First-principles data

- MgHf2O5 (space group Cmc2_1, no. 36), neutral O vacancy (site 3 of 5), 32-atom supercell: HSE mean outward relaxation of the nearest neighbours around the defect -0.013 Å, maximum host-atom displacement Δr_max 0.055 Å
- MgBeZn2Te4 (space group P3m1, no. 156), neutral Zn vacancy (site 2 of 2), 32-atom supercell: r²SCAN mean outward relaxation of the nearest neighbours around the defect -0.130 Å, maximum host-atom displacement Δr_max 0.234 Å